Computed values

Compound  System  Functional  Remark  Reaction energy of the ligand's uptake [eV]
amorphous AlF3  reaction Al* + F* + Hhfac(g) → Al(hfac)* + HF(g) at a top Al atom (originally bonded to 5 F), 1.39 nm² cell  ωB97M-V//r2SCAN+rVV10  not checked against measurements; one site of one small amorphous model  -0.45
F-terminated m-HfO2(-111) (18.3 F nm⁻²)  reaction Hf(Me2amd)2* + F* + H(Me2amd)(g) → Hf(Me2amd)3* + HF(g) (Me2amd = N,N'-dimethylacetamidinate) at a top Hf atom (originally bonded to already come out onto the surface, 6.3 Å from its site, and has 6 F), in a rebuilt form of the surface, 1.31 nm² cell  HSE06-D3(BJ)//r2SCAN+rVV10  not checked against measurements; includes a rearrangement of the surface; the surface has many rebuilt forms, and lower ones may exist; the surface is metastable, as it has a lower form  0.51
bare a-Al2O3  reaction AlCl3* + CO(g) → AlCl3(CO)* at a top Al atom (originally bonded to 3 O), 1.11 nm² cell  HSE06-D3(BJ)//r2SCAN+rVV10  not checked against measurements; a state may be metastable; one patch of a glass that a learned potential made  -0.12